Ge3MoO6 (space group C2/c) | r2SCAN+rVV10 | formation energy -1.6 eV per atom
Mn3Co4Sn (space group I4/mmm), (114) slab | r2SCAN | surface energy 2.0 J/m²
Ga2AlN3 (space group Cmc21), temperature: 300, grain: 20, mass of: Al, mass: 69.7 | Boltzmann equation in r2SCAN, with Al's mass set to 69.7 | share of the lattice thermal conductivity that is tunnelling between modes at 300 K by the Boltzmann equation in r2SCAN, with one element's mass changed 0.16 % | share of the heat-carrying phonons' scattering that is by four-phonon collisions at 300 K by the Boltzmann equation in r2SCAN, with one element's mass changed 5.3 % | free path beyond which half of the heat is carried at 300 K by the Boltzmann equation in r2SCAN, with one element's mass changed 390.1 nm | lattice thermal conductivity along a at 300 K by the Boltzmann equation in r2SCAN, with one element's mass changed 185.97 W/(m K) | lattice thermal conductivity along b at 300 K by the Boltzmann equation in r2SCAN, with one element's mass changed 202.98 W/(m K) | lattice thermal conductivity along c at 300 K by the Boltzmann equation in r2SCAN, with one element's mass changed 209.84 W/(m K)
Cs2NaAsBr6 (space group Fm-3m), (210) slab | r2SCAN+rVV10 | surface energy 0.3 J/m²
Na6CrF12 (space group P-1) | r2SCAN | formation energy -2.6 eV per atom
SbAsTe3 (space group C2/m) | r2SCAN+rVV10 (remark: without LO-TO splitting) | highest zone-center phonon frequency 193 cm⁻¹
γ-Nb5Si3 | r2SCAN, from the optical spectrum | plasma energy of the free electrons 2.38 eV
ZnBeTe2 (space group P-4m2) | phonons at Γ and the response to a field (r2SCAN) | static permittivity, as AMSET was given it 9.4 | polar phonon's effective energy 32 meV